{"compound": "RbH2PO4", "space_group": "P21/m", "method": "GGA-PBE", "theoretical density [g/cm³]": 2.679, "average nearest-neighbor distance [angstrom]": 1.464, "a-axis lattice constant [angstrom]": 4.936, "b lattice parameter [angstrom]": 6.254, "c-axis lattice parameter [angstrom]": 7.621, "angle β between the conventional lattice vectors a and c [degrees]": 106.0, "experimental value": "RbH2PO4 (tetragonal, I-42d): density 2.8 g/cm³ (single crystal, 298 K)"}
{"compound": "Hf1 O6 Pb1 Sr1 Ti1", "space_group": "Pmmm, No. 47", "method": "GGA-PBEsol", "formation energy [eV per atom]": -2.9}
{"compound": "(11-20) La1 Sb2 Y1 surface", "space_group": "R-3m, No. 166", "system": "6.8 Å film", "method": "GGA-PBE", "average nearest-neighbor distance [angstrom]": 3.096, "height difference between the highest and lowest nuclei in the film [angstrom]": 4.711, "smallest interatomic separation [angstrom]": 3.023}
{"compound": "Co2GeSi", "space_group": "P21", "system": "(100) surface, 8.9 Å film", "method": "GGA-PBEsol", "surface energy σ [J/m²]": 1.8}
{"compound": "Li4 N4 Pb1 Sr3", "space_group": "I-42m, No. 121", "method": "revTPSS", "remark": "doubtful: it includes the strain energy of another functional's geometry", "energy of mixing ΔE_mix (reference states: LiSrN and LiPbN, both in space group P42/mmc) [meV atom⁻¹]": -14.11}
{"compound": "Pt2 S2 Se1 Te1", "space_group": "Pm, No. 6", "method": "GGA-PBE", "DOS near EF (about ±0.4 eV) [states/eV per atom]": 0.229}
{"compound": "(110) H1 Li4 N1 surface", "space_group": "I4_1/a, No. 88", "system": "3.4 Å film", "method": "LAK", "E_vac − E_VBM [eV]": 2.9}
{"compound": "Fe3 Mn2", "space_group": "Fmmm, No. 69", "method": "GGA-PBEsol", "cell volume per atom [Å^3/atom]": 11}
{"compound": "BiTaN2S", "space_group": "P-6m2", "system": "Cd substituting for Bi, 1 in 6", "method": "r²SCAN", "a-axis lattice constant [angstrom]": 3.579, "c-axis lattice parameter [angstrom]": 13.97, "⟨dNN⟩ (dopant site, 3-fold coordination) [angstrom]": 2.355, "atomic volume change ΔΩ/Ω0 [%]": -0.805}
{"compound": "Sn2S3Se", "space_group": "P3m1", "method": "PBE+D3(BJ)", "computed max. energy gap near EF [eV]": 0.593, "computed HOMO-LUMO gap [eV]": 0.593}
{"compound": "FePd", "space_group": "P63/mmc", "method": "GGA-PBEsol", "B0 [GPa]": 190}
{"compound": "(0001) Hg3 Li1 surface", "space_group": "P6_3/mmc, No. 194", "system": "4.8 Å film", "method": "GGA-PBEsol", "remark": "doubtful", "WF [eV]": 4.0}
{"compound": "Cd2 Co1 Ni1 Sb8", "space_group": "P-1, No. 2", "method": "SevenNet-l3i5 (machine-learned potential)", "cell volume per atom [Å^3/atom]": 25}
{"compound": "Cr3Si-type Nb3Sb", "system": "neutral Nb-site vacancy, 32-atom cell, Nb-rich", "method": "r²SCAN", "formation energy [eV]": 2.6}
{"compound": "In6 S3 Se2 Te1", "space_group": "Cm, No. 8", "system": "ultrathin sheet, 2 layers", "method": "PBE+D3(BJ)", "average nearest-neighbor distance [angstrom]": 2.617, "thickness d from the bottommost to the topmost atom [angstrom]": 13.80, "average interlayer spacing [angstrom]": 8.306}
{"compound": "TaWN2", "space_group": "P3m1", "system": "neutral W vacancy, under -1.2% of biaxial strain in the (0001) plane, 36-atom cell, from the pure elements", "method": "SevenNet-0 (machine-learned potential)", "formation energy [eV]": 0.0}
{"compound": "S2 Si1", "space_group": "P2_1/c, No. 14", "system": "substitutional B impurity at the Si site, 1 in 12", "method": "r2SCAN+D3(BJ)", "substitutional energy [eV]": 2.4}
{"compound": "S4 V1 W1", "space_group": "P-6m2, No. 187", "system": "neutral vanadium on the W site, 24-atom cell, from the pure elements", "method": "r²SCAN", "remark": "doubtful: it includes the strain energy of another functional's geometry", "formation energy [eV]": -0.2}
{"compound": "Ga1 S1", "system": "neutral Ga-site vacancy in a sheet, 36-atom cell, Ga-rich", "method": "SevenNet-l3i5 (machine-learned potential)", "formation energy [eV]": 2.8}
{"compound": "Fe2CoMn", "space_group": "P4/mmm", "system": "(110) surface, 3.9 Å film", "method": "PET-OMat-S (machine-learned potential)", "surface energy σ [J/m²]": 2.4}
{"compound": "HfZrO4", "space_group": "I41/a", "system": "neutral Hf vacancy, 24-atom cell", "method": "GGA-PBEsol", "mean radial shift ⟨Δr⟩ of the defect's first neighbours (negative if inward) [angstrom]": 0.137, "largest displacement of a host atom [angstrom]": 0.184}
{"compound": "HfTiV2O8", "space_group": "Cm", "method": "GGA-PBE", "maximum spin magnetic moment on a single atom [μ_B]": 1.038}
{"compound": "(100) Ge1 Hf1 O4 surface", "space_group": "I-4m2, No. 119", "system": "3.8 Å film", "method": "HSE06@PBE", "E_vac − E_VBM [eV]": 9.1}
{"compound": "(001) Mg1 Pb1 surface", "space_group": "Pmma, No. 51", "system": "21.4 Å film", "method": "GGA-PBEsol", "average nearest-neighbor distance [angstrom]": 3.175, "height difference between the highest and lowest nuclei in the film [angstrom]": 18.69, "smallest interatomic separation [angstrom]": 3.135}